Computed values

1. cubic perovskite strontium titanium trioxide, Bi on the Ti site: r2SCAN, against HSE06's band edges donor ionisation energy (E$_{C}$ − E$_{D}$) 1.00 eV, E$_{A}$ − E$_{V}$ 2.33 eV, depth of the defect's deepest level from the nearer band edge 1.00 eV
2. Sc$_{5}$Te$_{3}$ (scandium telluride) (Pnma): r2SCAN shear modulus of elasticity 34 GPa, Young modulus 89 GPa